MgPb₃S₄ (C2/m), arsenic substituting for sulfur (As_{S}) (site 4 of 5), sublattice concentration 1/24 by DFT-PBEsol -> length of lattice vector a 6.987 Å, b 4.027 Å, length of lattice vector c 26.99 Å, doped-site bond distance d_avg, averaged over the 6 nearest neighbours 2.843 Å, ΔV/V (per-atom volumes) 0.319 %